Computed values

Crystal & Space group & System & Method & Remark & ¹³C hyperfine tensor eigenvalue with the smallest absolute value [MHz] & Principal ¹³C hyperfine coupling constant of intermediate magnitude [MHz] & Principal ¹³C hyperfine coupling constant of largest magnitude [MHz] & Core spin-polarisation contribution to the ¹³C Fermi contact term [MHz] \\
\hline
cubic diamond (C) & - & (S_C–Be_C) defect complex, charge -1, spin 1/2, about Cs symmetry, nucleus: C with 4 C at 1.53 to 1.56 Å, 2.48 Å from the atom with the most spin, mean of 2 alike & HSE & - & 43.4 & 44.3 & 46.0 & 0.92 \\
sapphire (Al₂O₃) & - & (Si_Al–C_O) defect complex, charge 0, spin 1/2, about C1 symmetry, nucleus: C with 1 Si at 1.80 Å and 3 Al at 1.92 to 2.04 Å, part of the defect and with the most spin & HSE & - & -27.4 & -27.6 & 170 & -73.4 \\
4H-SiC & P63mc & Sc on Si's site next to interstitial O, 4H polytype, charge 0, spin 1/2, on the quasi-cubic site of Si, about Cs symmetry, nucleus: C with 3 Si at 1.82 to 1.84 Å and 1 Sc at 2.11 Å, 3.18 Å from the atom with the most spin & HSE & - & 1.52 & 1.69 & 12.0 & -3.01 \\
h-BN & P6₃/mmc, #194 & (Vac_N–C_B) defect complex, at the measured lattice, charge -1, spin 1/2, about C1 symmetry, nucleus: C with 2 B at 1.55 to 1.71 Å and 1 N at 1.60 Å, part of the defect and with the most spin & HSE & this charge is never the stable one & 18.8 & 20.1 & 196 & -67.6 \\